DFT results

According to r2SCAN+rVV10, I4/mmm TiAl3(101) on P42/mnm SnO2(101) (remark: this method failed a lab check: work of separation) has a W$_{sep}$ of 3.99 J/m^2. At the r2SCAN+rVV10 level, R-3m LaCuO$_2$(01-12) on top of Cmcm DyCl$_3$(001) shows a W$_{sep}$ of 0.818 J/m^2, a shortest nearest-neighbor distance across the interface of 2.34 Å and a potential step due to the interface dipole of -2.30 eV. At the r2SCAN+rVV10 level, P-3m1 La$_2$O$_2$S(01-11) on top of P-3m1 La$_2$O$_2$Se(01-11) shows a W$_{sep}$ of 1.52 J/m^2, a shortest nearest-neighbor distance across the interface of 2.42 Å and a potential step due to the interface dipole of -0.206 eV. According to r2SCAN+rVV10, P6/mmm YbSi$_2$(11-20) on top of P-3m1 MgI$_2$(0001) (remark: this method failed a lab check: work of separation) has a W$_{sep}$ of 0.321 J/m^2.